crystal	space group	system	theory	result
palladium antimonide (Pd7Sb)	Fm-3m, #225	-	rSCAN	computed band gap 0.00 eV
C4H10Br2CuN10	P-1, #2	P = 8 GPa	HSEsol	net magnetic moment 0.04 μB/atom